First-principles data

MoSe$_2$ (molybdenum diselenide), vanadium atom occupying a Mo lattice site in a sheet, 8.33% V by LDA => E$_{vac}$ − E$_F$ 5.8 eV